Computed values

hexagonal Zn$_5$Au (P$\bar{6}$2m) by r2SCAN+rVV10 -> mean density of states in a window of roughly ±0.2 eV centred on E$_F$ 0.157 states/eV per atom
YNi3Al2 (Cmmm), on the lattice of YNi3Ga2 by LAK -> mean density of states in a window of roughly ±0.2 eV centred on E$_F$ 0.709 states/eV per atom
tetragonal Ag$_2$YSi$_2$ (I4/mmm) by optB88-vdW -> mean density of states in a window of roughly ±0.2 eV centred on E$_F$ 0.213 states/eV per atom
Sc3AlO (Pmmm), on the lattice of Sc3InO by optB88-vdW -> mean density of states in a window of roughly ±0.2 eV centred on E$_F$ 0.597 states/eV per atom
orthorhombic Al$_3$NiRu$_2$ (Cmmm), using the Ru$_2$PtAl$_3$ cell parameters by PBEsol -> mean density of states in a window of roughly ±0.2 eV centred on E$_F$ 0.292 states/eV per atom, Drude plasma energy ħω_p averaged over directions 4.665 eV, ⟨ρλ⟩ (orientational average) 15.65 10⁻¹⁶ Ω m²
tetragonal Al$_2$ZnCr (I$\bar{4}$m2), using the WZnAl$_2$ cell parameters by LAK -> mean density of states in a window of roughly ±0.2 eV centred on E$_F$ 0.358 states/eV per atom, mean Fermi speed 7.379 10⁵ m/s, spin polarisation near the Fermi level -28.25 %, highest spin magnetic moment among all atomic sites 3.014 μB
A15-type V$_3$Ge, -0.5% strain applied along the [001] axis by r²SCAN -> mean density of states in a window of roughly ±0.2 eV centred on E$_F$ 1.398 states/eV per atom, strain energy 0.042 meV atom⁻¹, uniaxial stress σ (positive in tension) -0.684 GPa
Mn2FeGa (F-43m), -3% biaxial strain in the (001) plane by PBEsol (remark: doubtful) -> mean density of states in a window of roughly ±0.2 eV centred on E$_F$ 0.927 states/eV per atom, mean Fermi speed 1.388 10⁵ m/s, spin polarisation near the Fermi level 85.09 %, highest spin magnetic moment among all atomic sites 2.491 μB, strain energy 9.447 meV atom⁻¹, mean in-plane normal stress in the tension-positive convention -4.503 GPa
corundum-type V$_2$O$_3$, uniaxial [0001] strain of +2.4%, laterally clamped by r2SCAN+rVV10 -> mean density of states in a window of roughly ±0.2 eV centred on E$_F$ 0.484 states/eV per atom, spin polarisation near the Fermi level 100 %, highest spin magnetic moment among all atomic sites 1.670 μB [lab value: unstrained V2O3 (R-3c): ordered moment = 1.2 μB (for V)]
monoclinic In$_2$AlMgSr$_2$ (Cm) by HSE06 -> mean density of states in a window of roughly ±0.2 eV centred on E$_F$ 0.351 states/eV per atom
cubic RuAg$_2$Br$_6$ (Fm$\bar{3}$m), using the K$_2$RuBr$_6$ cell parameters by r²SCAN -> mean density of states in a window of roughly ±0.2 eV centred on E$_F$ 0.510 states/eV per atom, spin polarisation near the Fermi level -100 %, highest spin magnetic moment among all atomic sites 1.432 μB
hexagonal Al$_3$AgY$_3$Si$_2$ (P$\bar{6}$2m) by MS-PBEl (remark: doubtful) -> mean density of states in a window of roughly ±0.2 eV centred on E$_F$ 0.474 states/eV per atom
Mo2Al3 (P4/m) by LDA -> mean density of states in a window of roughly ±0.2 eV centred on E$_F$ 0.588 states/eV per atom
tetragonal Co$_2$CsP$_2$ (I4/mmm), +0.8% strain applied along the [001] axis by LDA -> mean density of states in a window of roughly ±0.2 eV centred on E$_F$ 0.515 states/eV per atom
hexagonal WS$_2$ (P6$_3$mc) by rVV10 -> mean density of states in a window of roughly ±0.2 eV centred on E$_F$ 0.405 states/eV per atom
tetragonal AgPtTi (P4/nmm) by r²SCAN -> mean density of states in a window of roughly ±0.2 eV centred on E$_F$ 0.417 states/eV per atom